Simulation summary

compound	symmetry	case	theory	strain-induced change in total energy [meV atom⁻¹]	tension-positive uniaxial stress [GPa]
CuO	P42/mmc	-0.75% uniaxial strain along [001]	PET-OMAD-S (machine-learned potential)	0.368	-1.470